Simulation summary

Formula & Space group & System & Theory & Remark & Maximum zone-center phonon frequency (no LO-TO splitting) [cm^-1] \\
\hline
D019 MoIr3 & - & +2.4% biaxial strain in (11-20), no Poisson relaxation & PET-MAD-S 1.6 (machine-learned potential) & without LO-TO splitting & 179 \\
LiCd2AlSe4 & I-42m, No. 121 & - & r2SCAN & without LO-TO splitting & 354 \\
Na2CaMgAs2 & P-4m2, No. 115 & - & r2SCAN & without LO-TO splitting & 277 \\
MoPdNi4 & F-43m, No. 216 & - & r2SCAN & without LO-TO splitting & 440 \\
Sc2SiSe & R-3m, No. 166 & - & HSE06 & without LO-TO splitting & 353 \\
NiSnF6 & R-3, No. 148 & under 2.5 GPa & HSE06 & without LO-TO splitting & 632 \\
CdAl4P4Te & R3m, No. 160 & -1% uniaxial deformation along [11-20] & r2SCAN & without LO-TO splitting & 454 \\
RbCaCO3F & P-6m2, No. 187 & - & vdW-DF3-opt2 & without LO-TO splitting & 1428 \\
CaAsN & P21/m, No. 11 & - & r2SCAN & without LO-TO splitting & 758 \\
CsK4CuO2Se & P4/mmm & -0.75% uniaxial strain along [001] & PBEsol & without LO-TO splitting & 637 \\
Zr2BiSb & R3m & -0.75% uniaxial strain along [0001] & PBEsol & without LO-TO splitting & 221 \\
Rb5AgSOTe & P4mm & - & PBEsol & without LO-TO splitting & 549 \\
CsScS2 & P63/mmc, No. 194 & - & r2SCAN & without LO-TO splitting & 363 \\
NaInSeTe & I212121, No. 24 & - & SevenNet-0 (machine-learned potential) & doubtful: it relaxed to a cell whose proportions differ from the given one's by over 8%; without LO-TO splitting & 179 \\
CoSnO2 & P63/mmc, No. 194 & - & PET-OMat-S (machine-learned potential) & without LO-TO splitting & 553 \\
IrPdCuGa & F-43m & +2% biaxial strain in the (001) plane & SOGGA & without LO-TO splitting & 219 \\